## LiCuVO4 [Imma]
r2SCAN+U results
remark: with a gain too small to trust
magnitude of the spin-spiral wave vector q: 250 ° per nm
spin-spiral period length 2π/q: 14 Å
deviation from collinearity of the nearest mutually rotated spins in the spin spiral: 72 degrees

## orthorhombic SrFeO<sub>2</sub> [Cmcm]
r2SCAN results
remark: with a gain too small to trust
magnitude of the spin-spiral wave vector q: 660 ° per nm
spin-spiral period length 2π/q: 5 Å
deviation from collinearity of the nearest mutually rotated spins in the spin spiral: 86 degrees

## trigonal MnFeGe [P-3m1]
r2SCAN results
magnitude of the spin-spiral wave vector q: 252 ° per nm
spin-spiral period length 2π/q: 14 Å
deviation from collinearity of the nearest mutually rotated spins in the spin spiral: 67 degrees

## monoclinic K<sub>3</sub>Mg<sub>3</sub>Mn<sub>2</sub>Zn<sub>7</sub>SbP<sub>8</sub> [Cm]
r2SCAN results
magnitude of the spin-spiral wave vector q: 360 ° per nm
spin-spiral period length 2π/q: 10 Å
deviation from collinearity of the nearest mutually rotated spins in the spin spiral: 73 degrees